{"compound": "α-PbO2-type TiO2 with 4 Sc for Ti and 4 Ta for Ti in 8 formula units", "system": "lowest arrangement found, stress-free, space group P2/c", "method": "r2SCAN+rVV10", "remark": "not checked against measurements; the α-PbO2-type cell's phonons weren't tested", "shortest cell length [Å]": 4.798, "intermediate lattice parameter [Å]": 5.100, "longest cell parameter [Å]": 5.669, "V/f.u. [Å³]": 34.67, "largest atomic shift from an ideal position [Å]": 0.14}
{"compound": "SiCl3CH2CHCH2 adsorbed on Ni/Si-terminated NiSi(111)", "method": "detailed balance with unit sticking on optB88-vdW//rev-vdW-DF2", "remark": "the same calculation in rev-vdW-DF2 missed its lab check on binding energies", "lg(k_des/s⁻¹) at T = 200 °C": 0.1, "lg(k_des/s⁻¹) at T = 300 °C": 3.4, "lg(k_des/s⁻¹) at T = 400 °C": 5.7}
{"compound": "Si(111) with one Cl on each top Si atom", "system": "etch step Cl(g) → Cl (on the site's own Si), with the surface's Si-Si and Si-Si (the named bond) parted (the first reaction of Cl• near the Si-Si back bond of (*Si)2SiCl2; once the site has reacted with 1 Cl2), 1.15 nm² surface cell", "method": "r2SCAN+rVV10", "remark": "not checked against measurements; an adsorbed atom starts beneath the surface; includes the strain of a crowded layer; its electronic state is in doubt; without the halogen atom's spin-orbit coupling", "reaction energy from the separated reactants to the product [eV]": -2.64}
{"compound": "unsupported 3-cation-layer (101) slab cleaved from ferroelectric o-ZrO2 (Pca21)", "system": "polar along c, both faces bare and identified by their as-cleaved polarity", "method": "HSE06 on r2SCAN+rVV10 geometries", "remark": "not checked against measurements", "bulk energy difference ΔE, parent phase minus monoclinic (P21/c) phase [meV per cation]": 62.7}
{"compound": "elementary step TiI4* + SiH3* → TiI3* + SiH3I* on Si/Ti-terminated Ti5Si3(0001)", "method": "harmonic transition-state theory on r2SCAN+rVV10//rev-vdW-DF2", "remark": "the same calculation in rev-vdW-DF2 missed its lab check on barriers; run without spin, with rev-vdW-DF2's change with spin added; the program warned about an electronic state", "log10 of the forward rate constant in site⁻¹ s⁻¹ at 200 °C and unit coverages": 0.1, "log10 of the forward rate constant in site⁻¹ s⁻¹ at 300 °C and unit coverages": 2.2, "log10 of the forward rate constant in site⁻¹ s⁻¹ at 400 °C and unit coverages": 3.6}
{"compound": "substitutional Na on the W site in amorphous WN", "system": "unweighted average over sites", "method": "r2SCAN", "remark": "not checked against measurements; a learned potential made the glass; only 2 sites gave a value; sites were chosen for an easy hop of the host's atom", "attractive interaction energy with a neighbouring W vacancy (negative if repulsive) [eV]": -0.07}
{"compound": "Ge (germanium)", "system": "Y at a substitutional site (YGe), charge state -1, off-center Y, free-carrier scattering neglected, defect concentration 1×10²⁰ cm⁻³", "method": "r2SCAN + T-matrix and Boltzmann transport", "remark": "this method missed its lab check on dopants that give free carriers; rough, as an atom is too loosely held to be harmonic", "average defect scattering rate of 0.5 THz phonons from mass contrast alone [ns⁻¹]": 0.00056, "average defect scattering rate of 1 THz phonons from mass contrast alone [ns⁻¹]": 0.010, "average defect scattering rate of 1.5 THz phonons from mass contrast alone [ns⁻¹]": 0.079, "average defect scattering rate of 2 THz phonons from mass contrast alone [ns⁻¹]": 0.73, "average defect scattering rate of 3 THz phonons from mass contrast alone [ns⁻¹]": 1.4, "average defect scattering rate of 4 THz phonons from mass contrast alone [ns⁻¹]": 0.55}
{"compound": "clean CoSi2(111) with the surface stacking sequence Si/Co/Si", "system": "surface Si atom (bonded to 3 Co and 3 Si, and to O of the adsorbate; level with the adsorbate-free surface's top heavy atom) beside intact adsorbed Si(OEt)4, at a coverage of 0.91/nm²", "method": "r2SCAN on r2SCAN+rVV10 geometries", "ground-state Bader charge of Si [e]": 1.00, "net Bader charge of the core-ionized silicon atom, core-hole charge included [e]": 0.12}
{"compound": "CN adlayer on the Al/Ir-terminated IrAl(110) surface", "system": "surface cell area 1.02 nm²", "method": "rev-vdW-DF2", "work function at an adsorbate density of 1.0 nm⁻² [eV]": 5.54, "average net Bader charge on each adsorbate at 1.0 nm^-2 [e]": -0.83, "work function at an adsorbate density of 2.0 nm⁻² [eV]": 5.67, "average net Bader charge on each adsorbate at 2.0 nm^-2 [e]": -0.82, "work function at an adsorbate density of 2.9 nm⁻² [eV]": 5.89, "average net Bader charge on each adsorbate at 2.9 nm^-2 [e]": -0.83}
{"compound": "substitutional Al impurity at a lattice site 4.6 Å beneath the (110) surface of Ta", "method": "BEEF-vdW on rescaled rev-vdW-DF2 geometries", "remark": "the same calculation in rev-vdW-DF2 missed its lab check on pure metals", "Al_Ta defect formation energy with chemical potentials from solid Al and solid Ta [eV]": -0.33}
{"compound": "an O vacancy near the interface of amorphous HfO2 on amorphous InGa3Zn2O8", "system": "1.0 Å into the amorphous HfO2 from interface 1, total charge +2, reaction: H in the O vacancy + H on a nearby anion → the vacancy + H2", "method": "HISS", "remark": "one path at one site in one model; the H2 is bound to the site; the end is hardly a minimum; the reactants have a lower arrangement; not checked against measurements", "total-energy change from initial to final state [eV]": 0.70}
{"compound": "amorphous indium zinc oxide (In:Zn = 1:2 in atomic ratio) with interstitial oxygen", "system": "at a site where it rests at charge 0 as a peroxide ion, with O bonded to Zn at 2.05 Å, Zn at 2.05 Å, Zn at 2.09 Å, and O bonded to Zn at 2.04 Å, In at 2.19 Å, Fermi level at the conduction band minimum, against ½O2", "method": "DD-PBE0", "remark": "a learned potential made the glass; not checked against measurements, and a related check on crystals missed; one site in one model", "E_f (q = 0) [eV]": 0.76, "E_f (q = -2) [eV]": -1.08}
{"compound": "(101) face of alpha-cristobalite SiO2 carrying 4.9 hydroxyls per square nanometre as single silanols", "system": "Cl atom (in Cl3H2HfO3Zr; bonded to Hf; accepting an H bond from O; one of 3 alike) of the adsorbed product of the step Zr-O-H* + HfCl4 → Zr-O-HfCl3* + HCl (earlier: ZrCl4 binds at O-H and loses Cl as HCl, then H2O replaces the grafted group's Cl with OH, releasing HCl (three times)), at a coverage of 0.61/nm²", "method": "r2SCAN ΔSCF on r2SCAN+rVV10 geometries", "remark": "its lab check passed, but had no case like this; the product may have lower forms", "Cl 2p3/2 XPS binding energy referred to the vacuum level of the surface before adsorption and calibrated to a single measured peak [eV]": 204.72}
{"compound": "step CuO(L)* → Cu(L)* + O* on Cu(111) (L = N,N'-dimethylacetamidinate)", "system": "Me-amd: N,N'-dimethylacetamidinate", "method": "rev-vdW-DF2", "remark": "this method missed its lab check", "activation barrier relative to the adsorbed reactant [eV]": 0.76}
{"compound": "single gas-phase pair of neutral K and Te atoms", "system": "lowest-lying state found, measured from the free-atom dissociation limit", "method": "scalar-relativistic Hartree-Fock", "remark": "not checked against measurements", "interatomic potential at 0.6 Å [eV]": 1027.3, "interatomic potential at 0.7 Å [eV]": 615.0, "interatomic potential at 0.8 Å [eV]": 391.5, "interatomic potential at 0.9 Å [eV]": 262.7, "interatomic potential at 1 Å [eV]": 181.4, "interatomic potential at 1.1 Å [eV]": 127.1}
{"compound": "extra H atom at an interstitial site near the amorphous Al2O3/amorphous InGaZn4O7 interface", "system": "host a-InGaZn4O7, depth from interface 2: 3.9 Å, bonded neighbors: 1 O at q = +1, 1 In and 1 Zn at q = -1, Fermi level: VBM of a-InGaZn4O7, reservoir: H2 molecules", "method": "HSE06", "remark": "one site in one model; includes a wider rearrangement of the stack; its depth differs with its charge; not checked against measurements", "E_f (q = +1) [eV]": -2.53}
{"compound": "pseudomorphic Pt on bare cubic TaN(100)", "method": "PBEsol", "remark": "the same calculation in r2SCAN+rVV10 missed its lab check on wetting; the program warned about an electronic state; depends on the slab's thickness, as the crystal is unstable; includes a change of the substrate itself; a soft, vacancy-free slab, unlike the real crystal; the slab's layers can slide, which moves energies by 0.2 eV", "average energy per atom to desorb the whole first monolayer as free atoms [eV]": 6.10}
{"compound": "reaction [Ru(NH3)4(H2O)2]²⁺ + NH3 ⇌ [Ru(NH3)5(H2O)]²⁺ + H2O in aqueous solution", "method": "LC-ωPBE-D3(BJ)/SMD//B3LYP-D4 with no outer waters", "remark": "the same calculation in ωB97M-V/SMD missed its lab check; the method's mean absolute error on like measurements is 8.8 log units", "log10 of the stability constant at 25 °C": 6.5}
{"compound": "LuNiSi2", "space_group": "Cmcm, orthorhombic", "system": "r²SCAN meta-GGA geometry, axes labelled b, c, a from longest to shortest", "method": "PBEsol + Boltzmann transport with a constant mean free path", "remark": "the same calculation in r2SCAN missed its lab check", "effective carrier density derived from the magnitude of the averaged Hall coefficient at 295 K [×10²² cm⁻³]": 4.32, "μ_Hall/ℓ (T = 295 K, MFP ℓ in nm) [cm2/V·s]": 1.05}
{"compound": "single Sc adatom on freestanding graphene with a four-atom hole (one C and its three neighbours) passivated by one H per rim atom (6 rim atoms)", "method": "RPBE on r2SCAN+rVV10 geometries", "remark": "the same calculation in r2SCAN+rVV10 missed its lab check", "binding strength at the deepest site, measured from the isolated atom (positive if bound) [eV]": 2.49, "ETS − E_free atom for penetration through the sheet [eV]": -2.20, "energy relative to an adatom on the pristine sheet at its deepest site [eV]": -1.63, "saddle-point energy for permeation through the sheet, relative to an adatom on the pristine sheet [eV]": -1.35}
{"compound": "Si3≡Si• dangling bond near the Si2N2O/Si(001) interface", "system": "1.0 Å into the Si from interface 2, total charge 0, reaction: Si-H + H2O → Si-OH + H2", "method": "RPBE + transition-state theory with a kT/h prefactor", "remark": "one path at one site in one model; the bonds that change differ from those named; not checked against measurements", "log10(k_forward [s⁻¹]), ZPE included, at 125 °C": 1.4, "log10(k_forward [s⁻¹]), ZPE included, at 400 °C": 6.3, "log10 of the backward rate constant in s⁻¹, including ZPE correction, at 125 °C": -0.2, "log10 of the backward rate constant in s⁻¹, including ZPE correction, at 400 °C": 5.4}
{"compound": "amorphous In-Ga-Zn-O (In:Ga:Zn = 3:2:1)", "system": "In atom (with a share of the trapped electrons; neighbours O at 2.11, 2.12, 2.23 and 2.63 Å; nearest metal In at 2.86 Å; 2.5 Å from the defect) at an O vacancy holding one H (charge -1; as H on metal; the missing O was bonded to 2 In and 1 Zn; nearest metals In at 2.0 Å, Zn at 2.3 Å, In at 2.5 Å, Ga at 2.8 Å and Ga at 3.4 Å)", "method": "HSE06 ΔSCF on r2SCAN geometries", "remark": "not checked against measurements; a learned potential made the glass; it may ionize in a larger cell; metals trap two of the electrons, and in HSE06 such forms are almost never as stable as charge +1; without the cell's charged background, about 0.2 eV higher per unit of positive charge", "In 3d core-level binding energy shift relative to the In average in the defect-free film [eV]": -0.70}
{"compound": "the gas-phase ligand exchange AlH(CH3)2 + AlH(CH3)2 → AlH2(CH3) + Al(CH3)3", "method": "collision-limit rate theory on r2SCAN-D4//ωB97X-D3(BJ)", "remark": "not checked against measurements; no saddle was found, and the real rate may be far lower; the pair may be trapped as a complex", "common logarithm of an upper bound on the second-order rate coefficient in cm³ molecule⁻¹ s⁻¹ at 100 °C in the infinite-pressure limit": -10.2, "common logarithm of an upper bound on the second-order rate coefficient in cm³ molecule⁻¹ s⁻¹ at 200 °C in the infinite-pressure limit": -10.2, "common logarithm of an upper bound on the second-order rate coefficient in cm³ molecule⁻¹ s⁻¹ at 300 °C in the infinite-pressure limit": -10.1, "common logarithm of an upper bound on the second-order rate coefficient in cm³ molecule⁻¹ s⁻¹ at 400 °C in the infinite-pressure limit": -10.1}
{"compound": "perovskite SrTiO3 with 3 Sr replaced by Ba in a supercell of 4 formula units", "system": "cell relaxed to zero stress, most favorable configuration found, in space group Pm", "method": "r2SCAN+rVV10", "remark": "not checked against measurements; a lower form of the perovskite cell exists", "mean distance between barium and its coordinating neighbours [Å]": 2.818, "shortest bond distance involving barium [Å]": 2.750, "effective co-ordination number of barium": 11.9, "maximum barium offset with respect to its site in the ideal structure [Å]": 0.09, "mean distance between strontium and its coordinating neighbours [Å]": 2.780, "shortest bond distance involving strontium [Å]": 2.692}